Computed values

* Zn2SiO4 [I-4]: r²SCAN ΔH_f -2.2 eV per atom [expt.: Zn2SiO4 (R-3): formation enthalpy = -2.4233 eV/atom (298 K)]